DFT results

| Crystal | Symmetry | System | Theory | Remark | Directionally averaged hole effective mass (harmonic mean) [m₀] |
|---|---|---|---|---|---|
| MoTiN₂O₂ | C2/m | -0.5% biaxial strain in the (010) plane | PBE | doubtful | 1.886 |
| KLiNb2O6 | R3m | +1.6% biaxial strain in the (0001) plane, other dimensions held | PBEsol | doubtful | 2.138 |